InGaZnO4 (R3m) with W on 4% of the In sites (4.9×10²⁰ cm⁻³), crystal with Ga and Zn in separate layers, periodic array of neutral dopants, at the undoped r2SCAN lattice, site symmetry 3m, no spin-orbit coupling; r²SCAN (remark: not checked against measurements; dopant states pin the Fermi level, so the carrier count is an estimate); band velocity relative to the undoped band's (corrected for the array's band folding, conduction band, at the level that one electron per dopant would reach): 0.98; spectral weight kept by the unfolded band (conduction band, at the level that one electron per dopant would reach): 96 %; share of the band on W (conduction band, at the level that one electron per dopant would reach): 2.9 %; share of the band on the replaced atom before doping (conduction band, at the level that one electron per dopant would reach): 1.2 %